First-principles data

formula	space group	system	functional	remark	result
low quartz (O2Si)	-	lithium–magnesium complex (Li_i–Mg_Si), charge +1, spin 1, about C2 symmetry, nucleus: Mg with 4 O at 1.87 to 1.96 Å and 1 Li at 2.58 Å, part of the defect, 1.96 Å from the atom with the most spin	PBEsol on HSE06 geometries	the ground state is unsure	quadrupole coupling eQVzz/h of ²⁵Mg 4.86 MHz; net spin on the atom (in its Voronoi cell) -0.005 electrons
wurtzite GaN	P6_3mc, hexagonal	iron–boron complex (FeGa–BGa), charge +1, spin 3, about C1 symmetry, nucleus: Ga with 4 N at 1.93 to 1.95 Å, 5.5 Å from the atom with the most spin	HSE06	a state with opposed spins is lower; not HSE06's ground state	quadrupole coupling eQVzz/h of ⁶⁹Ga 12.9 MHz; field-gradient asymmetry η 0.05; net spin on the atom (in its Voronoi cell) -0.005 electrons; net s spin on the atom (in its PAW sphere) -0.006 electrons; net p spin on the atom (in its PAW sphere) -0.011 electrons; net d spin on the atom (in its PAW sphere) 0.009 electrons
wurtzite AlN	-	arsenic at the nitrogen position (AsN), net spin 1 μB at charge +1 and 0 μB at charge 0	HISS	such barriers missed their lab check, and real ones can be far lower	Marcus capture barrier (hole capture at charge 0) 0.15 eV
the aqueous cleavage of the In-O bond of In(OH)2(H2O)-OIn(OH)2(H2O) (a cluster model of In2O3) by NH2OH (by its O)	-	3 further explicit waters, etchant at 1 mol/L, an alternative to the lowest path found, a path on which the metal first binds the new group	ωB97M-V/C-PCM//B3LYP-D4	this method missed its lab check; the metal has fewer neighbors than in many solids, so may react far more easily than its film; the metal may hold too few waters; ωB97M-V's barriers on metals are below measured ones; forms with a further bridge, which can be much lower, were left out	Gibbs energy barrier at 25 °C (largest rise from the reactants or any minimum reached first) 53.4 kJ/mol
amorphous In-Ga-Zn oxide (In:Ga:Zn = 2:1:1)	-	O atom (bonded to 2 In and 1 Ga; 3.02 Å from the defect) at interstitial H (charge -1; as a hydroxyl; nearest metals Zn at 2.4 Å, Zn at 2.4 Å, Ga at 2.8 Å, In at 2.9 Å and Ga at 3.0 Å)	r2SCAN	not checked against measurements; a learned potential made the glass; it may ionize in a larger cell; metals trap two of the electrons, and in HSE06 such forms are almost never as stable as charge +1; without the cell's charged background, about 0.2 eV higher per unit of positive charge; with the core hole its sign may differ	initial-state O 1s binding-energy shift (relative to its element's mean in the defect-free film) 0.13 eV; initial-state O 1s binding-energy shift (relative to the same atom without the defect) 0.05 eV
adsorbate-free Ta (110) facet	-	N atom (in C2H6N; bonded to 2 C, and to 2 Ta of the surface) of the adsorbed product of the step Ti(NMe2)4 → Ti(NMe2)3* + NMe2*, coverage 0.81 per nm²	RPBE ΔSCF on r²SCAN+rVV10 geometries	not checked against measurements; the product may have lower forms	core-level N 1s binding-energy shift (relative to N bonded to 2 C and Ti in gaseous Ti(NMe2)4, after adding the adsorbate-free surface's work function) 0.49 eV
missing O atom near the interface of amorphous Al2O3 with amorphous SiO2	-	5.2 Å into the amorphous Al2O3 from interface 1	TASK	one site in one model; a metastable level in HSE06; a nearby site is lower; a lower state of another sort isn't counted; includes a wider rearrangement of the stack; a lower structure may be missing; the same calculation in HSE06 missed its lab check	transition level above valence band of amorphous Al2O3 (+2/+1) 4.25 eV
β-Ga2O3	C2/m	S on O's site, threefold (two octahedral Ga neighbors) O site, charge +2, S relaxed off the site, no free-carrier scattering, 1e20 defects/cm³, averaged over directions	HSE06 (partly with r²SCAN force constants) + T-matrix and Boltzmann transport	the same calculation in r2SCAN missed its lab check on dopants that give free carriers	lattice thermal conductivity at 300 K (with only the defect's mass change) 16.1 W/(m K)
amorphous In-Ga-Zn-O (In:Ga:Zn = 1:3:6)	-	O atom (bonded to 1 Ga and 2 Zn; 3.81 Å from the defect) at an O vacancy holding one H (charge +1; as H on metal; the missing O was bonded to 2 Ga and 2 Zn; nearest metals Zn at 1.8 Å, Ga at 1.9 Å, Ga at 2.4 Å, Zn at 2.4 Å and Ga at 3.5 Å)	r2SCAN	not checked against measurements; a learned potential made the glass; without the cell's charged background, about 0.2 eV higher per unit of positive charge; with the core hole its sign may differ	initial-state O 1s binding-energy shift (relative to its element's mean in the defect-free film) -0.52 eV; initial-state O 1s binding-energy shift (relative to the same atom without the defect) 0.01 eV
Ru	Fm-3m	in uniaxial strain normal to (110), lateral lattice held	r2SCAN	-	longitudinal modulus (at small strain) 630 GPa
ordered Hf0.5Zr0.5O2	Pc, monoclinic	oxygen interstitial (O_i), net spin 0 μB at charge 0 and 1 μB at charge -1	r2SCAN	a lower electronic state was found; one charge is never the lowest (negative U); the host also self-traps holes; from an extrapolated curve; such barriers missed their lab check, and real ones can be far lower	Marcus capture barrier (hole capture at charge -1) 0.08 eV
an adlayer of Al(CH3) on Al/Cu-terminated η2-CuAl(001) (axes b < c < a)	-	1.23 nm² cell	RPBE//rev-vdW-DF2	not checked against measurements	mean formation energy per adsorbate (0.8 per nm², against Al(s), CH4(g) and H2(g)) 0.50 eV; mean formation energy per adsorbate (5.7 per nm², against Al(s), CH4(g) and H2(g)) 0.32 eV; mean formation energy per adsorbate (8.1 per nm², against Al(s), CH4(g) and H2(g)) 0.44 eV; mean formation energy per adsorbate (8.9 per nm², against Al(s), CH4(g) and H2(g)) 0.66 eV; mean formation energy per adsorbate (9.7 per nm², against Al(s), CH4(g) and H2(g)) 0.85 eV; mean formation energy per adsorbate (10.6 per nm², against Al(s), CH4(g) and H2(g)) 1.02 eV
hydroxylated rutile SnO2(110), with 4.7 terminal OH and 4.7 bridging OH per nm²	-	etch step *Sn + *OH + HF(g) → *Sn-F + H2O(g) (HF turning OH into H2O), 1.29 nm² cell	r²SCAN+rVV10	sensitive to the slab's thickness	change in the cell's outward dipole (after the step, with any gaseous product gone, from the surface before the step) -0.13 e Å
an O vacancy with added OH near the interface of nitrided SiO2 on the polar faces of 4H-SiC	-	0.9 Å into the amorphous SiO2 from interface 1, the Si face, (0001), of 4H-SiC against nitrided SiO2	TASK	one site in one model; one charge is only metastable; a lower structure may be missing; the same calculation in HSE06 missed its lab check	transition level above valence band of 4H-SiC (+1/0) 3.01 eV
NiCl2 (10-14) with one NiCl2 unit added	-	reaction Ni* + 2 Cl* + NMe3(g) → NiCl2(NMe3)(g) at the added Ni atom (originally bonded to 4 Cl), 1.44 nm² cell	ωB97M-V//r²SCAN+rVV10	not checked against measurements	overall reaction energy per atom removed 0.03 eV
a free-standing (001) film of 6 cation layers cut from antipolar orthorhombic (Pbca) Hf0.5Zr0.5O2	-	indexed on a 10.0 × 5.2 × 5.1 Å cell, Hf and Zr in alternate planes, bare, doped with 1 Ge for Hf per 53 Å² cell, dopants in the outermost cation layer	r²SCAN+rVV10	not checked against measurements	mean change on doping in the bond vectors of cation layer 1 (counted from the face near the dopants) 0.68 Å; mean change on doping in the bond vectors of cation layer 2 (counted from the face near the dopants) 0.18 Å; mean change on doping in the bond vectors of cation layer 3 (counted from the face near the dopants) 0.07 Å; mean change on doping in the bond vectors of cation layer 4 (counted from the face near the dopants) 0.03 Å; mean change on doping in the bond vectors of cation layer 5 (counted from the face near the dopants) 0.01 Å; mean change on doping in the bond vectors of cation layer 6 (counted from the face near the dopants) 0.01 Å